We ran r2SCAN meta-GGA on the In-Sn pair (In_Hf–Sn_Hf) in monoclinic hafnium oxide (defect charge of -1) and found that its Bader charge of O (one atom 3.5 Å from the defect's centre) is -1.29 e, its Bader charge of O (one atom 3.6 Å from the defect's centre) is -1.28 e, its Bader charge of Hf (mean over 2 atoms 4.0 Å from the defect's centre) is 2.64 e, its Bader charge of Hf (one atom 4.7 Å from the defect's centre) is 2.64 e and its Bader charge of Hf (one atom 5.1 Å from the defect's centre) is 2.63 e.